{"formula": "Al3ScO6", "sg": "R-3", "xc": "MACE-MPA-0 (machine-learned potential)", "bulk modulus [GPa]": 188}